Formula; Symmetry; System; Functional; Result; experiment
Ca2LaO6Ru; P-1, No. 2; calculated at 300 K; r²SCAN; "a-axis lattice thermal conductivity 2.6 W/(m K); lattice thermal conductivity along [010] 2.4 W/(m K); c-axis phonon thermal conductivity k_ph 2.9 W/(m K)"; -
ZnS; P3m1; at 300 K; r²SCAN; "a-axis lattice thermal conductivity 32 W/(m K); lattice thermal conductivity along [010] 32 W/(m K); c-axis phonon thermal conductivity k_ph 25 W/(m K)"; "ZnS (cubic, F-43m): thermal conductivity = 27 W/(m K) (single crystal, undoped); ZnS (wurtzite, P63mc): thermal conductivity = 27 W/(m K) (in the basal plane)"
Mg2Ni2O9Ta2; P-3c1, No. 165; calculated at 300 K; r2SCAN+U; "lattice thermal conductivity κ_L 8.1 W/(m K); κ_lat without phonon-isotope scattering 8.1 W/(m K); polycrystalline lattice thermal conductivity (100 nm grain size) 4.4 W/(m K); lattice contribution to the thermal diffusivity 2.8 mm²/s; C_V per unit volume 2.93 MJ/(m³ K); heat-capacity-weighted anharmonic linewidth-to-frequency ratio in percent 1.9"; -
Ga4O7Sr; C2/c, No. 15; calculated at 600 K; r²SCAN; "lattice thermal conductivity κ_L 2.6 W/(m K); κ_lat without phonon-isotope scattering 2.6 W/(m K); polycrystalline lattice thermal conductivity (100 nm grain size) 2.2 W/(m K); lattice contribution to the thermal diffusivity 0.96 mm²/s; C_V per unit volume 2.67 MJ/(m³ K); heat-capacity-weighted anharmonic linewidth-to-frequency ratio in percent 3.9"; -
GaMnMoO6; P42nm, No. 102; calculated at 300 K; r2SCAN+U; "a-axis lattice thermal conductivity 16 W/(m K); lattice thermal conductivity along [010] 16 W/(m K); c-axis phonon thermal conductivity k_ph 18 W/(m K)"; -
CuAuGa2O4; P-6m2; at 600 K; r²SCAN; "a-axis lattice thermal conductivity 8.3 W/(m K); lattice thermal conductivity along [010] 8.3 W/(m K); c-axis phonon thermal conductivity k_ph 9.3 W/(m K)"; -
C2MgO6V; R-3, No. 148; calculated at 600 K; r2SCAN+U; "a-axis lattice thermal conductivity 8.5 W/(m K); lattice thermal conductivity along [010] 8.5 W/(m K); c-axis phonon thermal conductivity k_ph 6.9 W/(m K)"; -
F6PdZn; R-3, No. 148; calculated at 300 K; r²SCAN; "a-axis lattice thermal conductivity 6.1 W/(m K); lattice thermal conductivity along [010] 6.1 W/(m K); c-axis phonon thermal conductivity k_ph 8.7 W/(m K)"; -
Ga2S3; Imm2, No. 44; calculated at 300 K; r²SCAN; "lattice thermal conductivity κ_L 14 W/(m K); κ_lat without phonon-isotope scattering 14 W/(m K); polycrystalline lattice thermal conductivity (100 nm grain size) 7.6 W/(m K); lattice contribution to the thermal diffusivity 8.4 mm²/s; C_V per unit volume 1.67 MJ/(m³ K); heat-capacity-weighted anharmonic linewidth-to-frequency ratio in percent 0.93"; -
P2S7; P-1; at 300 K; r2SCAN+rVV10; "lattice thermal conductivity κ_L 1.3 W/(m K); κ_lat without phonon-isotope scattering 1.3 W/(m K); polycrystalline lattice thermal conductivity (100 nm grain size) 1.1 W/(m K); lattice contribution to the thermal diffusivity 0.87 mm²/s; C_V per unit volume 1.45 MJ/(m³ K); heat-capacity-weighted anharmonic linewidth-to-frequency ratio in percent 1.7"; -
AlNbV2; Fm-3m, No. 225; calculated at 600 K; r²SCAN; "lattice thermal conductivity κ_L 28 W/(m K); κ_lat without phonon-isotope scattering 28 W/(m K); polycrystalline lattice thermal conductivity (100 nm grain size) 20 W/(m K); lattice contribution to the thermal diffusivity 11 mm²/s; C_V per unit volume 2.60 MJ/(m³ K); heat-capacity-weighted anharmonic linewidth-to-frequency ratio in percent 0.59"; -
BaCuO2; Cmcm, No. 63; calculated at 300 K; r²SCAN; "a-axis lattice thermal conductivity 4.1 W/(m K); lattice thermal conductivity along [010] 4.8 W/(m K); c-axis phonon thermal conductivity k_ph 8.1 W/(m K)"; -
BaO7Si2V; Cmcm, No. 63; calculated at 600 K; r2SCAN+U; "a-axis lattice thermal conductivity 4.0 W/(m K); lattice thermal conductivity along [010] 1.9 W/(m K); c-axis phonon thermal conductivity k_ph 4.2 W/(m K)"; -
KO12Sb3Zn4; R3, No. 146; calculated at 300 K; r²SCAN; "lattice thermal conductivity κ_L 5.3 W/(m K); κ_lat without phonon-isotope scattering 5.3 W/(m K); polycrystalline lattice thermal conductivity (100 nm grain size) 3.0 W/(m K); lattice contribution to the thermal diffusivity 2.1 mm²/s; C_V per unit volume 2.53 MJ/(m³ K); heat-capacity-weighted anharmonic linewidth-to-frequency ratio in percent 1.5"; -
ordered Cd0.5Zn0.5SiAs2; I-4, No. 82; calculated at 300 K; r²SCAN; "a-axis lattice thermal conductivity 11 W/(m K); lattice thermal conductivity along [010] 11 W/(m K); c-axis phonon thermal conductivity k_ph 10 W/(m K)"; -
β-FeSe; P4/nmm, No. 129; calculated at 300 K; r2SCAN+rVV10; "lattice thermal conductivity κ_L 6.5 W/(m K); κ_lat without phonon-isotope scattering 6.6 W/(m K); polycrystalline lattice thermal conductivity (100 nm grain size) 4.3 W/(m K); lattice contribution to the thermal diffusivity 3.5 mm²/s; C_V per unit volume 1.85 MJ/(m³ K); heat-capacity-weighted anharmonic linewidth-to-frequency ratio in percent 1.5"; -
CrSe6V3; P-1, No. 2; calculated at 600 K; r²SCAN; "lattice thermal conductivity κ_L 1.0 W/(m K); κ_lat without phonon-isotope scattering 1.0 W/(m K); polycrystalline lattice thermal conductivity (100 nm grain size) 0.93 W/(m K); lattice contribution to the thermal diffusivity 0.52 mm²/s; C_V per unit volume 2.00 MJ/(m³ K); heat-capacity-weighted anharmonic linewidth-to-frequency ratio in percent 6.9"; -
BaO6Sr5; C2/m, No. 12; calculated at 300 K; r²SCAN; "lattice thermal conductivity κ_L 4.8 W/(m K); κ_lat without phonon-isotope scattering 4.8 W/(m K); polycrystalline lattice thermal conductivity (100 nm grain size) 2.9 W/(m K); lattice contribution to the thermal diffusivity 2.3 mm²/s; C_V per unit volume 2.10 MJ/(m³ K); heat-capacity-weighted anharmonic linewidth-to-frequency ratio in percent 3.7"; -
B4La2O9; P-1, No. 2; calculated at 300 K; r²SCAN; "lattice thermal conductivity κ_L 5.6 W/(m K); κ_lat without phonon-isotope scattering 5.6 W/(m K); polycrystalline lattice thermal conductivity (100 nm grain size) 3.5 W/(m K); lattice contribution to the thermal diffusivity 2.4 mm²/s; C_V per unit volume 2.35 MJ/(m³ K); heat-capacity-weighted anharmonic linewidth-to-frequency ratio in percent 1.3"; -
FeO4Sb; Cmmm, No. 65; calculated at 300 K; r2SCAN+U; "a-axis lattice thermal conductivity 27 W/(m K); lattice thermal conductivity along [010] 19 W/(m K); c-axis phonon thermal conductivity k_ph 42 W/(m K)"; -
BiCu2F8Na; I422, No. 97; calculated at 300 K; r²SCAN; "lattice thermal conductivity κ_L 1.4 W/(m K); κ_lat without phonon-isotope scattering 1.4 W/(m K); polycrystalline lattice thermal conductivity (100 nm grain size) 1.3 W/(m K); lattice contribution to the thermal diffusivity 0.50 mm²/s; C_V per unit volume 2.83 MJ/(m³ K); heat-capacity-weighted anharmonic linewidth-to-frequency ratio in percent 6.3"; -
CoF6FeNi; P42nm, No. 102; calculated at 300 K; r2SCAN+U; "a-axis lattice thermal conductivity 7.9 W/(m K); lattice thermal conductivity along [010] 7.9 W/(m K); c-axis phonon thermal conductivity k_ph 11 W/(m K)"; -
HP2-S2Si; -; calculated at 300 K; r²SCAN; "a-axis lattice thermal conductivity 3.4 W/(m K); lattice thermal conductivity along [010] 3.9 W/(m K); c-axis phonon thermal conductivity k_ph 2.9 W/(m K)"; -
BiP2S6Tl; P21, No. 4; calculated at 300 K; r²SCAN; "lattice thermal conductivity κ_L 0.41 W/(m K); κ_lat without phonon-isotope scattering 0.41 W/(m K); polycrystalline lattice thermal conductivity (100 nm grain size) 0.35 W/(m K); lattice contribution to the thermal diffusivity 0.28 mm²/s; C_V per unit volume 1.45 MJ/(m³ K); heat-capacity-weighted anharmonic linewidth-to-frequency ratio in percent 4.9"; -